First-principles data

1. fluorite-type calcium fluoride (Fm-3m), diffusion of interstitial Zr, doubly positive, unpaired electrons: 2: HSE06 (remark: r2SCAN's barrier changed by -0.58 eV from the smaller supercell to the larger, so it may not be converged in the cell's size; The lowest form's or the saddle's largest moves, in the smaller cell and then in HSE06, add up to over 0.8 Å, so HSE06's value is less sure) energy barrier for three-dimensional migration 3.18 eV
2. AlAs, K migration by the interstitial mechanism, zinc-blende, charge +1: r2SCAN migration barrier in all three dimensions 1.23 eV
3. ordered zinc-blende InGaAs2, diffusion of interstitial Ca, doubly positive: HSE06 E_mig (within the (0 0 1) plane) 1.27 eV
4. bixbyite indium(III) oxide, diffusion of interstitial Mg, doubly positive: r2SCAN (remark: this method missed its lab check) migration barrier in all three dimensions 1.16 eV
5. ordered crystalline IGZO (P2/m), diffusion of interstitial Br, singly negative: HSE06 (remark: r2SCAN's barrier changed by -0.40 eV from the smaller supercell to the larger, so it may not be converged in the cell's size; In r2SCAN another form that isn't compact lies up to 0.2 eV below the one that the barrier counts from) E_m along [0 1 0] 1.13 eV
6. polar orthorhombic hafnia, diffusion of interstitial Ni, doubly positive, unpaired electrons: 2: RPA+ on HSE06's orbitals (remark: this method missed its lab check) E_m along [0 0 1] 2.34 eV
7. body-centered cubic tantalum metal, V_Ta migration, path: the easiest: r2SCAN on a learned potential's paths migration barrier E_m 0.77 eV
8. bulk 2H-molybdenum disulphide, diffusion of interstitial N, net charge 0, unpaired electrons: 1: r2SCAN (remark: this method missed its lab check) E_mig (within the (0 0 1) plane) 2.23 eV